First-principles data

We ran transition-state theory on r²SCAN+rVV10 on the ligand transfer F* + SiF2Cl2 → Cl* + SiF3Cl, which hands Cl to a top La atom (originally bonded to 9 F) on (0001)-oriented LaF3 surface (A = 1.33 nm² per surface cell) (remark: this method missed its lab check on barriers; a higher saddle may lie on the way; other bonds change too; the saddle covers only a later part of the step) and found that its log10 of the reaction rate per free site (s⁻¹) from the gas at 1 Torr and 150 °C is 4.6, its log10 of the reaction rate per free site (s⁻¹) from the gas at 1 Torr and 250 °C is 3.8, its log10 of the reaction rate per free site (s⁻¹) from the gas at 1 Torr and 350 °C is 3.2, its common logarithm of the elementary-step rate constant in s⁻¹ at 150 °C, referenced to the adsorbed state is 7.1, its common logarithm of the elementary-step rate constant in s⁻¹ at 250 °C, referenced to the adsorbed state is 8.2 and its common logarithm of the elementary-step rate constant in s⁻¹ at 350 °C, referenced to the adsorbed state is 8.9.
We ran transition-state theory on HSE06-D3(BJ)//r²SCAN+rVV10 on the etch step (*Ge)3Ge(CH3) + HF(g) → (*Ge)2GeF(CH3) + *GeH (HF breaking the Ge-Ge back bond) on Ge(111), with one H on each top Ge atom (1.25 nm² cell) (remark: r2SCAN+rVV10 missed its lab check on barriers) and found that its log10 of the reaction rate per free site (s⁻¹) from the gas at 1 Torr and 25 °C is -31.5, its log10 of the reaction rate per free site (s⁻¹) from the gas at 1 Torr and 250 °C is -16.8, its log10 of the reaction rate per free site (s⁻¹) from the gas at 1 Torr and 600 °C is -8.9 and its common logarithm of the elementary-step rate constant in s⁻¹ at 25 °C, referenced to the adsorbed state is -24.7.